Computed values

compound  space group  case  functional  remark  result
a free-standing (001) film of 6 cation layers cut from polar orthorhombic (Pca21) HfO2  -  polar axis c, 1×2 cell, with 2 × (OH⁻ added on the positive face and H⁺ added on the negative face), doped with 1 Al for Hf and 1 interstitial H per 52 Å² cell, dopants in the middle layers  one-shot HSE06 on r²SCAN+rVV10 orbitals and geometries  not checked against measurements  Al dopant formation energy with α-Al2O3 and H2O as sources and monoclinic HfO2 as sink 0.688 eV per Al
surface reaction C2H5_ads → CH3_ads + CH2_ads over Rh(211)  -  -  rev-vdW-DF2  not checked against measurements  reaction energy with each species adsorbed separately -0.04 eV
gas-phase dissociative electron attachment e⁻ + Nb(NtBu)H3 → Nb(NtBu)H2⁻ + H  -  -  CCSD(T)//ωB97X-D3(BJ)  not checked against measurements; some of this molecule's thresholds have a large triples correction  thermodynamic threshold (T = 0 K) 2.01 eV
transition state of the gas-phase reaction Al(CH3CH(CH3)O)(CH3)2 + HOSiH2OSiH2OH → Al(OSiH2OSiH2OH)(CH3CH(CH3)O)(CH3) + CH4  -  singlet path, step 2 of 2; path: direct proton transfer from the second OH; second reactant: a molecular model of a pair of neighbouring silanols; surface modeled: silica  ωB97X-D3(BJ)  -  imaginary frequency magnitude 1155 1/cm; Al–O distance for the extra bond between the two reactants 1.90 Å; MBO of the extra Al–O bond between the two reactants 0.61; net Hirshfeld charge on the first reactant moiety 0.11 e
SiF3N(CH3)2 on Ni/Si-terminated NiSi(111)  -  -  rev-vdW-DF2  this method missed its lab check  adsorption energy E_ads (negative = bound) -0.67 eV; E_form relative to CH4, NH3, SiH4, HF and H2 gases -3.24 eV
2H-WS2  No. 194  substitutional titanium impurity at the tungsten site (Ti_W), μ_i = μ_i(pure element) for every species  rev-vdW-DF2 with HSE06 band edges  not checked against measurements  defect formation energy at mid-gap -1.19 eV; most stable charge state with the Fermi level at midgap -2 e
single gas-phase pair of neutral Y and Pt atoms  -  head-on impact, CM-frame energies, lowest electronic state obtained  scalar-relativistic PBE0  not checked against measurements; lacks spin-orbit coupling, which matters here  internuclear separation at closest approach for E = 1 eV 1.755 Å; internuclear separation at closest approach for E = 3 eV 1.704 Å; internuclear separation at closest approach for E = 10 eV 1.585 Å; internuclear separation at closest approach for E = 30 eV 1.412 Å; internuclear separation at closest approach for E = 100 eV 1.176 Å
Pt(111)/Pca2_1-Hf0.5Zr0.5O2(111)/Pt(111) junction in short circuit  -  t_FE = 6 cation layers, ordered alloy, Pt (FCC) strained to match the FE, single domain, abrupt metal/FE interfaces, P = 0 for cubic fluorite  r²SCAN+rVV10  not checked against measurements; an electrode reconstructed  zero-field P_z of the mid-film structure (cubic fluorite reference) 32.0 μC/cm2; electric displacement field at the center of the film 32.1 μC/cm2; out-of-plane lattice strain in the center of the film relative to bulk under the same in-plane strain 0.0 %
Ga-Zn-O in the amorphous phase (Ga:Zn at. ratio 1:1)  -  Ga atom (neighbours O at 1.89, 1.95, 1.95, 1.95 and 2.01 Å; nearest metal Ga at 3.10 Å; 2.7 Å from the defect) at interstitial H (charge 0; as H on metal; nearest metals Zn at 1.8 Å, Ga at 2.6 Å, Ga at 2.7 Å, Ga at 2.8 Å and Ga at 2.9 Å)  HSE06 on r²SCAN geometries  a learned potential made the glass; this method's Ga and In couplings were 30 to 70% too small in two measured radicals; the isotropic part lacks core polarization; this form is never the stable one in HSE06  isotropic hyperfine parameter for ⁶⁹Ga -17.0 MHz; principal value of A(⁶⁹Ga) with the smallest magnitude -16.1 MHz; intermediate-magnitude principal component of the gallium-69 hyperfine interaction -17.3 MHz; principal value of A(⁶⁹Ga) with the largest magnitude -17.5 MHz
the reaction CH2CHCH2* → CH2CH* + CH2* on Si-terminated NiSi2(111)  -  -  harmonic transition-state theory on optB88-vdW//rev-vdW-DF2  the same calculation in rev-vdW-DF2 missed its lab check on barriers  log10 k_f(200 °C) in s⁻¹ -5.1; log10 k_f(300 °C) in s⁻¹ -1.8; log10 k_f(400 °C) in s⁻¹ 0.6; log10 of the site-normalized backward rate constant in s⁻¹ at unit coverages, 300 °C 2.6
bare Ir(111)  -  C atom (bonded to H, 2 C and Hf; one of 5 alike) of intact adsorbed HfCp(NMe2)3, coverage 0.98 per nm²  r²SCAN on r²SCAN+rVV10 geometries  the hole is probably overscreened in this small cell; a charge-transfer final state, so the main line may lie higher  q_Bader(C) with the core hole (hole charge included) -1.29 e; Bader electrons gained by the adsorbate upon core-hole creation (overestimates the charge transfer) 0.76
Rh3Te2  No. 63  r2SCAN-optimized geometry with lattice parameters a < c < b  LAK  -  average Fermi velocity 4.77 ×10⁵ m/s
amorphous HfO2 with a starting OH coverage of 6.7 nm⁻² and an adsorbed HCl loading of 6.7 nm⁻²  -  reaction HCl(g) → HCl(surface, split or whole), 1.20 nm² supercell  HSE06//r²SCAN+rVV10  not checked against measurements; a rebuilt layer, which a real surface needn't reach; one patch of a glass that a learned potential made  avg. reaction energy, zero to current coverage -0.86 eV; mean reaction energy between 5.0 nm⁻² and this coverage -0.57 eV
Zn2SnO4  No. 91  substitutional lead impurity at the zinc site (Pb_Zn), at the 4c position, 4 × O at ⟨d⟩ = 1.99 Å  r²SCAN with HSE06 band edges  -  zero-phonon line (ZPL) for electron capture at q = +2 1.77 eV; E_rel (e⁻ capture at q = +2) 0.79 eV; mean energy of the phonons coupled to electron capture by a center of charge +2 68 meV; Huang–Rhys factor (lower bound) for electron capture in the +2 charge state 11.6; classical electron capture barrier for charge state +2 0.31 eV; FWHM at room temperature of the luminescence from electron capture by a centre of charge +2 0.59 eV
a 2-atom Co cluster on monolayer MoSe2  -  lowest form found, unreacted with the surface  PBEsol  the same calculation in r2SCAN+rVV10 missed its lab check; an atom lies within the surface; rests on an intact structure that is metastable against reacting with the surface; the flat form isn't level  cluster binding energy per atom vs. separated adatoms on the surface (positive = bound) 0.33 eV; energy required to detach a single atom from the cluster onto the bare surface as an isolated adatom 0.66 eV; energy per atom above the bulk-metal reference 2.55 eV; E_b/n relative to isolated gas-phase atoms (positive = bound) 3.27 eV
V_O–N complex near the a-SiO2/a-InGaZnO4 interface  -  within non-crystalline InGaZnO4, 2.2 Å from interface no. 1  TASK  one site in one model; the glass itself may hold the carrier; a nearby site is lower; a lower state of another sort isn't counted; includes a wider rearrangement of the stack; an unsure charge correction; the same calculation in HSE06 missed its lab check  Fermi level above the amorphous InGaZnO4 VBM at which charge states +4 and +2 have equal formation energy 0.42 eV